Computed values

## Al/Au(111) (single adatom, B step, triangular microfacet)
RPBE results
remark: the same calculation in r2SCAN+rVV10 missed its lab check on metal adatoms; the adatom is metastable, as it's lower once it enters or rearranges the surface
ΔE_ads at the bottom of the step, from the free atom (negative for exothermic adsorption): -3.641 eV

## a single Ir adatom at an A step (with a square microfacet) of Pt(111)
r2SCAN+rVV10 results
remark: this method missed its lab check on metal adatoms; functionals disagree on its spin; the slab's magnetism may be an artefact
ΔE_ads at the bottom of the step, from the free atom (negative for exothermic adsorption): -6.228 eV

## lone Zr adatom at a square-microfaceted A step on Al(111)
RPBE results
remark: the same calculation in r2SCAN+rVV10 missed its lab check on metal adatoms; the adatom is metastable, as it's lower once it enters or rearranges the surface
ΔE_ads at the bottom of the step, from the free atom (negative for exothermic adsorption): -5.024 eV

## single cobalt adatom at a close-packed step of Rh(100)
PBEsol results
remark: the same calculation in r2SCAN+rVV10 missed its lab check on metal adatoms
ΔE_ads at the bottom of the step, from the free atom (negative for exothermic adsorption): -5.481 eV

## a single Fe adatom at a close-packed step of Cu(100)
r2SCAN+rVV10 results
remark: this method missed its lab check on metal adatoms
ΔE_ads at the bottom of the step, from the free atom (negative for exothermic adsorption): -3.703 eV